Simulation summary

Calculations on Mg3BN3 (space group P4/mmm) with DFT-PBEsol yield a Voigt–Reuss–Hill shear modulus of 51.08 GPa, an E_VRH of 134.1 GPa, a C11 of 275.5 GPa, a C12 of 23.22 GPa and a C13 of 51.93 GPa. Calculations on Mg4 S1 Se1 Te2 (space group #8) with SevenNet-0 (machine-learned potential) yield a Voigt–Reuss–Hill shear modulus of 15.48 GPa, an E_VRH of 41.08 GPa, a Hill-averaged Poisson ratio of 0.327, an aggregate compressional wave velocity VP of 4.285 km s⁻¹, an isotropic aggregate VS of 2.174 km s⁻¹ and an elastic Debye temperature θD of 235.1 K. Calculations on Al3 As2 Bi1 Ga1 Sb1 (space group #8) with DFT-PBEsol yield a Voigt–Reuss–Hill shear modulus of 30.94 GPa, an E_VRH of 78.61 GPa, a frequency of the highest optical mode at Γ in the computed cell of 345.9 cm-1, a mixing enthalpy with respect to Cm GaAl₃As₂Sb₂ and Cm GaAl₃As₂Bi₂ of 2.372 meV per atom, a Hill-averaged Poisson ratio of 0.270 and an aggregate compressional wave velocity VP of 4.450 km s⁻¹. With PET-OMat-S (machine-learned potential), we obtain for Se3 Y2 (space group #15) a Voigt–Reuss–Hill shear modulus of 29.19 GPa, an E_VRH of 72.15 GPa, a Hill-averaged Poisson ratio of 0.236, an aggregate compressional wave velocity VP of 4.224 km s⁻¹, an isotropic aggregate VS of 2.483 km s⁻¹ and an elastic Debye temperature θD of 266.4 K.